Computed values

Task: estimate the r2SCAN result for TaW6Mo (P4/mmm).
Answer: lattice parameter a 4.492 angstrom and c-axis length 6.374 angstrom

Task: estimate the r2SCAN result for NbPd5Al (P4/mmm).
Answer: lattice parameter a 3.979 angstrom and c-axis length 6.884 angstrom

Q: What does HSE06 give for K2Li3Br5 (C2/m)?
A: The lattice parameter a is 14.54 angstrom, the lattice constant b is 4.233 angstrom, the c-axis length is 10.16 angstrom, the volumetric mass density is 2.980 g/cc, the average nearest-neighbor distance ⟨d_NN⟩ is 2.706 angstrom and the lattice angle β of the conventional cell is 117.3 °.

Q: What does r2SCAN give for As substituting for Se in Ba2RuO2Se2 (C2/m) (12.5% As)?
A: The lattice parameter a is 12.31 angstrom, the lattice constant b is 4.059 angstrom, the c-axis length is 7.247 angstrom and the change in cell volume per atom is 0.597 %.

Task: estimate the r2SCAN result for a Ge dopant on a Bi site (Ge(Bi)) in Fr3Bi (Fm-3m) (sublattice concentration 1/8).
Answer: lattice parameter a 9.584 angstrom, average bond length at the dopant site (8 nearest neighbors) 4.066 angstrom and change in cell volume per atom -0.347 %

Task: estimate the r2SCAN result for Cd substituting for In (site 2 of 3) in In3Ga2Al3P8 (Cm) (1 in 6).
Answer: lattice parameter a 26.15 angstrom, lattice constant b 3.943 angstrom, c-axis length 6.927 angstrom, average bond length at the dopant site (4 nearest neighbors) 2.517 angstrom and change in cell volume per atom -0.260 %

Task: estimate the r2SCAN result for ferric fluoride (I4_1/amd).
Answer: lattice parameter a 7.315 angstrom and c-axis length 10.33 angstrom

Task: estimate the r2SCAN result for B substituting for C (6-fold site) in Al8C3N4 (R-3m) (1 in 9).
Answer: lattice parameter a 3.228 angstrom, c-axis length 55.15 angstrom, average bond length at the dopant site (6 nearest neighbors) 2.105 angstrom and change in cell volume per atom 0.515 %

Q: What does r2SCAN give for a Br dopant on a Se site (Br(Se)) (site 1 of 2) in Pd3NiSe6 (R3) (sublattice concentration 1/24)?
A: The lattice parameter a is 6.404 angstrom, the c-axis length is 16.69 angstrom, the average bond length at the dopant site (4 nearest neighbors) is 2.621 angstrom and the change in cell volume per atom is 0.581 %.

Task: estimate the r2SCAN+D3(BJ) result for a Nb dopant on a Ta site (Nb(Ta)) (4-fold site) in Ta2W2S7Te (P1) (sublattice concentration 1/4).
Answer: lattice parameter a 3.236 angstrom, lattice constant b 5.717 angstrom, c-axis length 13.11 angstrom, average bond length at the dopant site (4 nearest neighbors) 2.433 angstrom and change in cell volume per atom 0.034 %

Task: estimate the r2SCAN result for Co2AgAl4 (R-3m).
Answer: lattice parameter a 2.780 angstrom and c-axis length 43.54 angstrom

Task: estimate the PBEsol result for a slab model of the (11-20) surface of RbNaTlBi (roughly 11 angstroms thick, using the ordered phase's crystallographic axes).
Answer: lattice parameter a 6.962 angstrom, lattice constant b 9.146 angstrom, average nearest-neighbor distance ⟨d_NN⟩ 3.238 angstrom and z_max − z_min of the atomic positions 8.411 angstrom